| Compound | Symmetry | Method | Remark | Energy relative to the Fd-3m structure [meV/atom] |
|---|---|---|---|---|
| fluorite-type SnO2 | Fm-3m | DFT-LDA | doubtful: it includes the strain energy of another functional's geometry | -38.17 |